| formula | symmetry | system | method | remark | result | experiment |
|---|---|---|---|---|---|---|
| K2PdNiH6 | P-3m1, No. 164 | neutral potassium self-interstitial, supercell of 30 atoms | DFT-PBEsol | - | electronic DOS in a window of about ±0.4 eV centered on the Fermi energy 0.126 states/eV per atom | - |
| FeCo4Ni4 (001) | I4/mmm, No. 139 | 3.5 Å thick | DFT (r2SCAN) | doubtful | electronic DOS in a window of about ±0.2 eV centered on the Fermi energy 0.754 states/eV per atom; degree of spin polarisation around EF -81.39 % | - |
| SrMn2F6 (010) | C2/m, No. 12 | 4.1 Å thick | HSEsol | not the ground state | E_vac − E_CBM 2.13 eV | - |
| Sc2IrO6 | P4_2/mnm, No. 136 | - | r2SCAN+SOC | - | electronic DOS in a window of about ±0.4 eV centered on the Fermi energy 0.481 states/eV per atom | - |
| Bi2O2Se (100) | C2/c, No. 15 | 12.4 Å thick | DFT (r2SCAN) | - | ionization potential (IP) 4.62 eV | Bi2O2Se (I4/mmm): ionisation energy 5.1 eV (n-type, valence band level) |
| MnFeSi | P-62m | - | HSEsol | - | electronic DOS in a window of about ±0.2 eV centered on the Fermi energy 0.238 states/eV per atom; degree of spin polarisation around EF -58.80 %; highest spin moment of any atom 3.431 μ_B | - |
| YbPdPb | P-62m, No. 189 | - | BEEF-vdW | - | electronic DOS in a window of about ±0.2 eV centered on the Fermi energy 0.450 states/eV per atom | - |
| BaPt2Ga2 | P4/nmm, No. 129 | - | TASK | - | electronic DOS in a window of about ±0.2 eV centered on the Fermi energy 0.460 states/eV per atom | - |
| NbPtS4 | P-3m1 | Br substituting for S (next to 3 Nb), 1 in 16 | rVV10 | - | electronic DOS in a window of about ±0.4 eV centered on the Fermi energy 0.348 states/eV per atom | - |
| Y4AlS3 | Cmmm, No. 65 | neutral vacancy on the aluminum sublattice, supercell of 32 atoms | DFT-PBEsol | - | electronic DOS in a window of about ±0.4 eV centered on the Fermi energy 0.433 states/eV per atom | - |
| La6PtZn5 | Cmmm, No. 65 | - | SevenNet-0 (machine-learned potential) | - | average volume per atom 26.3 Å³ per atom | - |
| BaCuZnAl | R3m, No. 160 | cadmium atom occupying an aluminum lattice site, site fraction 1/8 | hybrid DFT (HSE06) | - | substitutional energy 0.29 eV | - |
| Nb2CuAl3 | P6_3/mmc, No. 194 | palladium atom occupying a copper lattice site, Pd doping level: 16.7% | r2SCAN+SOC | - | electronic DOS in a window of about ±0.4 eV centered on the Fermi energy 0.332 states/eV per atom | - |
| LaIrZn | - | slab model of the (11-20) surface, thickness t ≈ 11 Å | DFT (r2SCAN) | - | electronic DOS in a window of about ±0.2 eV centered on the Fermi energy 0.469 states/eV per atom | - |
| cubic Laves phase TiCo2 | - | niobium atom occupying a titanium lattice site, site fraction 1/8 | DFT (LDA) | doubtful: it includes the strain energy of another functional's geometry | substitutional energy 0.49 eV | - |
| MoSi2-type Au2Al | I4/mmm, No. 139 | zinc atom occupying an aluminum lattice site, site fraction 1/16 | r2SCAN+SOC | - | electronic DOS in a window of about ±0.4 eV centered on the Fermi energy 0.248 states/eV per atom | - |
| V11Co (001) | Immm, No. 71 | 6.1 Å thick | DFT (r2SCAN) | - | surface formation energy 3.00 J m-2 | - |
| TiAu2Al | Fm-3m | (110) surface, 9.0 Å film | hybrid DFT (HSE06) | doubtful: it includes the strain energy of another functional's geometry | surface formation energy 1.43 J m-2 | - |
| Li2SrAsH | Cmcm, No. 63 | - | vdW-DF-cx | - | average volume per atom 17.3 Å³ per atom | - |
| Rb2NaMnO4 | P2_1/m, No. 11 | sulfur atom occupying an oxygen lattice site (site 1 of 3), site fraction 1/16 | DFT (LDA) | doubtful: it includes the strain energy of another functional's geometry | substitutional energy 2.33 eV | - |
| Au4Mg2SiGeS6Se2 | Cm, No. 8 | - | DFT-PBEsol | doubtful: it relaxed to a cell whose proportions differ from the given one's by over 8% | average volume per atom 21.6 Å³ per atom | - |
| CaIn2SnBi2 (110) | Pmc2_1, No. 26 | 4.2 Å thick | DFT-PBEsol | - | average nearest-neighbor distance 3.041 Å; geometric slab thickness excluding atomic radii 3.089 Å; shortest nearest-neighbor distance 2.995 Å | - |
| Ba2LaRuO6 | R-3 | Cl substituting for O, 1 in 18 | HISS | not the ground state | computed energy gap between occupied and unoccupied states 1.300 eV; total magnetization of the cell 8 μ_B; highest spin moment of any atom 2.019 μ_B | - |
| Cu2GeS3 (010) | Fdd2, No. 43 | 5.6 Å thick | DFT-PBEsol | doubtful | electron work function 5.21 eV | - |
| CsK3NiO4 | Cm | - | DFT-PBEsol | - | electronic DOS in a window of about ±0.4 eV centered on the Fermi energy 0.642 states/eV per atom; degree of spin polarisation around EF -84.00 %; highest spin moment of any atom 0.836 μ_B; Cs4NiO4–K4NiO4 mixing energy (C2/m endmembers as reference) 9.924 meV/atom | - |
| Ti5AlSb2 | C2/c, No. 15 | neutral titanium-on-aluminum antisite defect, supercell of 32 atoms | r2SCAN+SOC | - | electronic DOS in a window of about ±0.4 eV centered on the Fermi energy 0.956 states/eV per atom | - |
| LaFe (11-20) | R-3m, No. 166 | 3.9 Å thick | HSEsol | doubtful: the run may have ended in a false, metastable or unconverged electronic or spin state | net spin moment 0.76 μB per atom | - |
| HfIrCuAl (110) | F-43m, No. 216 | 11.0 Å thick | r2SCAN+SOC | - | electron work function 4.20 eV | - |
| CdZn2S2Te | P3m1, No. 156 | - | MN15-L | - | computed width of the largest electronic gap close to EF 0.753 eV; computed energy gap between occupied and unoccupied states 0.753 eV | - |
| ordered CsBr0.6I0.4 | C2/m, No. 12 | neutral iodine self-interstitial, supercell of 30 atoms | DFT (r2SCAN) | - | total magnetization of the cell 1 μ_B; highest spin moment of any atom 0.443 μ_B | - |
| GdRu4Sn6 | I-42m, No. 121 | antimony atom occupying a tin lattice site (site 1 of 2), Sb doping level: 16.7% | BLYP+U | doubtful: the average over energy may be far from the value at the Fermi level itself, and can even change the other way | electronic DOS in a window of about ±0.4 eV centered on the Fermi energy 0.258 states/eV per atom | - |
| AgIn8 (110) | I4/mmm, No. 139 | 13.9 Å thick | DFT-PBEsol | - | electronic DOS in a window of about ±0.2 eV centered on the Fermi energy 0.425 states/eV per atom | - |